Computed values

Formula & System & Theory & Remark & Cluster binding energy per atom vs. separated adatoms on the surface (positive = bound) [eV] & Adatom detachment energy (one atom, final state an isolated adatom) [eV] & per-atom atomisation energy of the adsorbed cluster into gas-phase atoms, leaving the clean slab [eV] & Dissociation energy into adsorbed 3-atom and 2-atom clusters [eV] \\
\hline
5-atom Bi nanocluster on the CH3-capped Si(111) surface, one CH3 per top Si atom & most favorable adsorption geometry found, cluster unreacted with the surface & PBEsol & the same calculation in r2SCAN+rVV10 missed its lab check & 2.23 & 1.64 & 2.28 & 2.60 \\